Computed values

Li₂SiF₆ in #18 by the Bethe-Salpeter equation (on r²SCAN's bands) -> BSE binding energy of the lowest singlet exciton 2.095 eV, E(first bright exciton) − E(S_1) 271 meV, splitting between the lowest singlet and the first non-dark singlet 54 meV, total oscillator strength density of the lowest-lying bright exciton 0.13 per nm³, first bright exciton's oscillator strength in its most strongly absorbed polarisation 0.4 per nm³, exciton singlet–triplet splitting 268.4 meV
KNaGe2H6 in Cm by r2SCAN -> bulk modulus B 12 GPa
LiAgTe₂F₁₀ in #2 by r²SCAN+D4 -> magnetic moment per atom 0.0 μB per atom
U5P2S3 in R-3m by r2SCAN -> formation energy -1.6 eV/atom
Ti₂Co₂SnSb in #122 by PBE -> mass per unit volume 7.26 g/cm³, energy relative to competing phases 41 meV atom⁻¹, cohesive energy (E_coh) 4.89 eV/atom, total DOS at the Fermi energy 1.53 per eV per atom
Na₃Se in #221 by PBE -> magnetic moment per atom 0.0 μB per atom
MgC₂N₄H₂ in #81 by PBE -> formation energy -0.2 eV/atom
Zr₅Si₃C in #193 by r2SCAN -> mean atomic volume 17 Å^3/atom
RbCr₂SbTe₂ in #187 by r²SCAN with spin-orbit coupling in second variation -> μ_orb of the most magnetic atom (r2SCAN) 0.012 Bohr magnetons
Ti₂FeCu₂ in #139 by r2SCAN -> site magnetic moment (max.) 1.73 Bohr magnetons, magnetization 0.04 T, magnitude of the spin polarisation P at the Fermi energy 8 %, energy advantage of parallel spin alignment over the best alternative arrangement 1 meV per magnetic atom
ZrGe in #62 by r2SCAN -> computed E_g 0.0 eV [expt.: band gap = 0 eV (metallic, no gap)]
Mg2IrAu in Fm-3m by r2SCAN -> formation energy -0.5 eV/atom
AgAuBr₂Cl₂ in #14 by rev-vdW-DF2 -> formation energy -0.3 eV/atom
Ba₂SrTaO₆ in #87 by r2SCAN -> mass per unit volume 6.49 g/cm³, energy relative to competing phases 81 meV atom⁻¹, cohesive energy (E_coh) 6.07 eV/atom
MnOF₂ in #191 by r²SCAN+U -> mass per unit volume 3.16 g/cm³, energy relative to competing phases 272 meV atom⁻¹, total DOS at the Fermi energy 0.35 per eV per atom
Na₂TiTeO₆ in #146 by the RPA on the volume (on PBEsol's orbitals) -> V_RPA 12.42 Å^3/atom
Li₃AsSe₃ in #160 by HSEsol -> computed E_g 2.5 eV
EuDyCuS₃ in #62 by r2SCAN -> mass per unit volume 6.19 g/cm³, energy relative to competing phases -16 meV atom⁻¹, total DOS at the Fermi energy 0.12 per eV per atom
LiPt6Be in R-3 by r2SCAN -> formation energy -0.2 eV/atom
FeNiP in I-4m2 by r2SCAN -> mean atomic volume 12 Å^3/atom
Ca₂MnWO₆ in #14 by r²SCAN+U -> magnetic moment per atom 0.0 μB per atom
NbO₂Cl in #11 by r²SCAN+rVV10 -> magnetic moment per atom 0.0 μB per atom
TaNb₃Re₃Os₂ in #107 by r2SCAN -> formation energy -0.2 eV/atom
IrSeI in #62 by HSE06 -> computed minimum direct energy gap 1.57 eV